With r²SCAN+SOC, we obtain for a neutral W vacancy in Mo4WV3 (P4/mmm) (32-atom cell, μi = μi(pure element)) a defect formation enthalpy ΔHf of 3.90 eV.
With PBEsol+D3, we obtain for a neutral Sn vacancy (site 3 of 3) in Zn2Sn3MgO6 (Cm) (24-atom cell, μi = μi(pure element)) (remark: doubtful: it includes the strain energy of another functional's geometry) a defect formation enthalpy ΔHf of 4.84 eV.
With r²SCAN+D3(BJ), we obtain for a neutral interstitial H atom in MoWTa2P4 (P-6m2) (32-atom cell, μi = μi(pure element)) (remark: doubtful: it includes the strain energy of another functional's geometry) a defect formation enthalpy ΔHf of 0.08 eV.
With PBEsol, we obtain for a neutral Pd vacancy in PdMgSrSi2 (I-4m2) (25-atom cell, μi = μi(pure element)) a defect formation enthalpy ΔHf of 2.33 eV.
Calculations on a neutral Al interstitial in Ga6AlPAs6 (R3m) (42-atom cell, from the pure elements) with PBEsol yield a defect formation enthalpy ΔHf of 2.95 eV.
With vdW-DF2, we obtain for a neutral Co-on-Ga antisite (site 3 of 3) in Fe3Co2Ga3 (R3m) (48-atom cell, from the pure elements) (remark: doubtful: it includes the strain energy of another functional's geometry) a defect formation enthalpy ΔHf of 0.10 eV.
With PBEsol, we obtain for a neutral Mo-on-W antisite (next to 7 Mo and 1 W) in W3Mo13 (Amm2) (32-atom cell, Mo-rich) a defect formation enthalpy ΔHf of -0.01 eV.
Calculations on a neutral S vacancy (site 1 of 2) in Ge4SSe3 (Pm) (32-atom cell, μi = μi(pure element)) with LDA yield a defect formation enthalpy ΔHf of 2.61 eV.